DFT results

Crystal; Symmetry; System; Method; Remark; Surface energy σ [J m-2]
SrBaLi2Sb2; Pmc2_1; (021) face; r²SCAN; -; 0.62
HgMgAgTlS4; I-4; (001) face; r²SCAN; -; 0.40
CoFeGe2; P2_1; (110) face; r²SCAN; -; 1.19
AlIn8As9; I-4m2; (211) face; r2SCAN+rVV10; may be polar; 0.88
AlNiBO4; Pnma; (121) face; r2SCAN+U; -; 1.65
SrBaSiO4; P2_1/c; (012) face; r²SCAN; -; 0.93
Al24Pt9Y4; C2/m; (001) face; r²SCAN; -; 1.40
Nb4Hf2Ge6Sb5Te; P4mm; (001) face; r²SCAN; -; 0.29